Calculated properties

Within r2SCAN, RhRu2O6 (P2_1/c) is found to have a ρ of 7.08 g/cc, an energy above the convex hull of competing phases of 4 meV atom⁻¹, an atomisation energy per atom of 5.03 eV per atom and a Fermi-level density of states of 0.34 per eV per atom.

Within r2SCAN+rVV10, Li3Ta4S8 (P-3m1) is found to have a ρ of 6.81 g/cc, an atomisation energy per atom of 5.61 eV per atom and a Fermi-level density of states of 0.174 per eV per atom.

Within r2SCAN, Sc4N3 (Cmmm) (ISPIN = 1) is found to have a ρ of 3.99 g/cc, an atomisation energy per atom of 6.21 eV per atom and a Fermi-level density of states of 0.403 per eV per atom.

AgGeSiTe4 (Pbcm) was studied in r2SCAN+rVV10, where its ρ equals 5.37 g/cc, its energy above the convex hull of competing phases equals 21 meV atom⁻¹ and its atomisation energy per atom equals 3.20 eV per atom.

Gd2RuO5 (P4_2/m) was studied in r2SCAN, where its ρ equals 7.44 g/cc, its energy above the convex hull of competing phases equals 70 meV atom⁻¹ and its atomisation energy per atom equals 6.32 eV per atom.

CsRb2TlAt4 (Pmm2) was studied in r2SCAN+rVV10, where its ρ equals 5.89 g/cc and its energy above the convex hull of competing phases equals 35 meV atom⁻¹.

VPd5 (Cmmm) was studied in r2SCAN, where its ρ equals 11.00 g/cc, its energy above the convex hull of competing phases equals -9 meV atom⁻¹, its atomisation energy per atom equals 4.42 eV per atom and its Fermi-level density of states equals 1.03 per eV per atom.

MnAl9Si2 (P-3m1) was studied in r2SCAN, where its ρ equals 3.23 g/cc, its energy above the convex hull of competing phases equals 120 meV atom⁻¹, its atomisation energy per atom equals 3.71 eV per atom and its Fermi-level density of states equals 0.37 per eV per atom.

Sr2TiSiO6 (C2) was studied in r2SCAN, where its ρ equals 4.08 g/cc, its energy above the convex hull of competing phases equals 92 meV atom⁻¹ and its atomisation energy per atom equals 6.27 eV per atom.

V2Cr4Ga3N3 (I4mm) was studied in r2SCAN, where its ρ equals 6.55 g/cc, its energy above the convex hull of competing phases equals 117 meV atom⁻¹, its atomisation energy per atom equals 4.39 eV per atom and its Fermi-level density of states equals 0.45 per eV per atom.

SrCaNd2Co4 (Pm) was studied in r2SCAN, where its ρ equals 5.18 g/cc, its energy above the convex hull of competing phases equals 61 meV atom⁻¹ and its Fermi-level density of states equals 0.47 per eV per atom.

Within r2SCAN, TaW2N5 (P3) is found to have a ρ of 11.57 g/cc, an energy above the convex hull of competing phases of 178 meV atom⁻¹, an atomisation energy per atom of 6.58 eV per atom and a Fermi-level density of states of 0.06 per eV per atom.

YSe2F (P2_1) was studied in r2SCAN+rVV10, where its ρ equals 4.82 g/cc, its energy above the convex hull of competing phases equals 45 meV atom⁻¹ and its atomisation energy per atom equals 5.06 eV per atom.

Mo7B2 (Cmmm) was studied in r2SCAN, where its ρ equals 9.62 g/cc, its energy above the convex hull of competing phases equals 23 meV atom⁻¹, its atomisation energy per atom equals 5.97 eV per atom and its Fermi-level density of states equals 0.59 per eV per atom.

Within r2SCAN, IrOsO4 (I4_1md) is found to have a ρ of 11.63 g/cc, an energy above the convex hull of competing phases of 13 meV atom⁻¹, an atomisation energy per atom of 5.46 eV per atom and a Fermi-level density of states of 0.42 per eV per atom.

LaThC (P4/nmm) was studied in r2SCAN+rVV10, where its ρ equals 8.36 g/cc and its atomisation energy per atom equals 6.37 eV per atom.

Within r2SCAN, Ta3CN (P3m1) is found to have a ρ of 14.90 g/cc, an energy above the convex hull of competing phases of 170 meV atom⁻¹, an atomisation energy per atom of 8.05 eV per atom and a Fermi-level density of states of 0.34 per eV per atom.

Within r2SCAN, ZrTi2Mo18Se24 (P-1) is found to have a ρ of 6.68 g/cc, an energy above the convex hull of competing phases of -17 meV atom⁻¹ and an atomisation energy per atom of 4.68 eV per atom.

BeSi2Sb2 (Pmma) was studied in r2SCAN+rVV10, where its ρ equals 4.42 g/cc, its energy above the convex hull of competing phases equals 46 meV atom⁻¹, its atomisation energy per atom equals 3.78 eV per atom and its Fermi-level density of states equals 0.07 per eV per atom.

Within r2SCAN, Y2TaO5 (C2/m) is found to have a ρ of 6.71 g/cc, an energy above the convex hull of competing phases of 58 meV atom⁻¹ and an atomisation energy per atom of 7.34 eV per atom.

Ca2MoCu (Pmma) was studied in r2SCAN, where its ρ equals 3.99 g/cc, its energy above the convex hull of competing phases equals 395 meV atom⁻¹, its atomisation energy per atom equals 3.09 eV per atom and its Fermi-level density of states equals 0.54 per eV per atom.

Within r2SCAN, rutile TiO2 (P42/mnm) is found to have a ρ of 4.25 g/cc, an energy above the convex hull of competing phases of 14 meV atom⁻¹ and an atomisation energy per atom of 6.77 eV per atom. In experiments on it, the density is 4260 kg/m³ (rutile, 298 K) and the cohesive energy is 458 kcal/mol (rutile).

In2SiO5 (Pbcm) was studied in r2SCAN, where its ρ equals 4.84 g/cc and its atomisation energy per atom equals 5.17 eV per atom.

Within r2SCAN, Th5Fe4OsC5H5 (P4_2/m) is found to have a ρ of 10.25 g/cc, an energy above the convex hull of competing phases of 71 meV atom⁻¹, an atomisation energy per atom of 5.65 eV per atom and a Fermi-level density of states of 0.30 per eV per atom.